## In-Zn-O in the amorphous phase (In:Zn at. ratio 2:1), O atom (bonded to 3 In and 1 Zn; 2.77 Å from the defect) at interstitial H (charge -1; as H on metal; nearest metals In at 1.8 Å, In at 2.0 Å, Zn at 2.9 Å, Zn at 3.1 Å and In at 3.4 Å)
r2SCAN meta-GGA results
remark: such values missed their lab check; a learned potential made the glass; usually not the lowest form at this charge
¹⁷O C_Q: 1.54 MHz
η (EFG): 0.75

## silicon interstitial close to the SiO₂/Si₃N₄ interface, 6.6 Å into the amorphous Si3N4 from interface 2, bonded to 4 N at charge +4, bonded to 1 H + 2 N + 1 Si at charge -2
HSE06 hybrid DFT results
remark: one site in one model; a metastable level; the glass itself may hold the carrier; its rebonding leaves an atom further out short of a bond; the defect moves or rebonds away from this site; not converged with the cell's size; this method missed its lab check; includes rebonding
ε_vert(+3→+2) − E_VBM(a-Si₃N₄): 2.27 eV
Franck-Condon shift in the final state of the +3 → +2 charge transition: 1.69 eV
configuration coordinate displacement ΔQ for the +3/+2 transition: 13.2 amu^½ Å

## short-circuited metal/ferroelectric/metal stack of wurtzite Al₀.₆₇Sc₀.₃₃N (0001) on Mo(110), topped by Al(111), 8 cation planes thick, ordered alloy with zigzag chains of the rarer cation, bcc Mo and fcc Al strained to fit the film, abrupt single-domain model, at the bottom electrode
PBEsol with a finer k-mesh on r2SCAN+rVV10 geometries results
remark: the same calculation in r2SCAN+rVV10 missed its lab check; an electrode reconstructed; includes any change in the interface's bonding
Φn(P away from electrode) − Φn(P toward electrode): -0.41 eV

## decomposition of adsorbed SiH₂Cl₂ to adsorbed SiH₂Cl and adsorbed Cl on silicon-terminated tetragonal WSi₂(112) with 14.5 extra silicon atoms preadsorbed per square nanometer, 1.24 nm² cell
harmonic transition-state theory on optB88-vdW//rev-vdW-DF2 results
remark: the same calculation in rev-vdW-DF2 missed its lab check on clean surfaces' barriers; the surface itself rearranges; the layer rearranges into a lower form than its reference; the search may have missed a lower arrangement of the layer
log10 kb (s⁻¹ per site, unit coverages) at 300 °C: -7.1
log10 of the reaction probability per incident gas molecule at 300 °C: -3.0

## a-InGaZnO (In:Ga:Zn = 1:3:6), O atom (bonded to 2 Ga and 1 Zn; 2.61 Å from the defect) at an O vacancy (charge +2; the missing O was bonded to 2 Ga and 1 Zn; nearest metals Ga at 2.0 Å, Zn at 2.5 Å, Zn at 3.1 Å, Ga at 3.2 Å and Zn at 3.4 Å)
LAK on r2SCAN geometries results
remark: such values missed their lab check; a learned potential made the glass; includes a lasting rearrangement of the glass
¹⁷O C_Q: 4.68 MHz

## In-Ga-O in the amorphous phase (In:Ga at. ratio 3:1), Ga atom (neighbours O at 1.85, 1.85 and 1.89 Å; H at 1.65 Å; nearest metal In at 3.33 Å; 1.65 Å from the defect) at an O vacancy with one H 3.7 Å away (charge -1; as H on metal; the missing O was bonded to 2 In and 1 Ga; the metals nearest to the vacant site are In at 2.0 Å, In at 2.0 Å, In at 3.4 Å, In at 3.4 Å and In at 3.5 Å)
r2SCAN meta-GGA results
remark: not checked against measurements; a learned potential made the glass; metals trap two of the electrons, and in HSE06 such forms are almost never as stable as charge +1; without the cell's charged background, about 0.2 eV higher per unit of positive charge; with the core hole its sign may differ
ΔEB(Ga 1s, initial state) with respect to the pristine-film Ga average: 0.18 eV
Ga 1s BE shift (initial state only, same atom, defective minus pristine): 0.12 eV

## aqueous Si-N acid hydrolysis of Si(NH₂)₂(OH)-NHSiH₃ (SiN cluster model) with H₃O⁺, 6 further explicit waters, etchant at 1 mol/L, associative path
ωB97M-V/C-PCM//B3LYP-D4 results
remark: this method missed its lab check; the change with temperature is unreliable; probably overstates the barrier, as another protonated group would leave first; ωB97M-V's Si-N barriers are far below those from measured etch rates
common logarithm of the transition-state theory (TST) rate per bond per second in 1 molar etchant at 80 °C: 1.5
common logarithm of the transition-state theory (TST) rate per bond per second in 1 molar etchant at 160 °C: 3.5

## cubic MgO (Fm3̄m), Ti_Mg–B_Mg center, in its lowest form at each charge
HSE06 hybrid DFT results
remark: the supercell may bias an open shell's anisotropy; not checked against measurements
ΔEf (q = +1, EF = E_VBM) at a hydrostatic volume change ΔV/V0 = -1.5%: 104 meV
ΔEf (q = +1, EF = E_VBM) at a hydrostatic volume change ΔV/V0 = +1.5%: -107 meV
E_f(ε) − E_f(0) for charge state q = +1 with EF at the VBM, biaxial strain ε = -2% in the (001) plane, most favorable orientation: 201 meV
E_f(ε) − E_f(0) for charge state q = +1 with EF at the VBM, biaxial strain ε = +2% in the (001) plane, most favorable orientation: -196 meV
change in defect formation energy at -1% strain under uniaxial stress along [110] for charge state +1, most favorable orientation, Fermi level at the VBM: 38 meV
change in defect formation energy at +1% strain under uniaxial stress along [110] for charge state +1, most favorable orientation, Fermi level at the VBM: -32 meV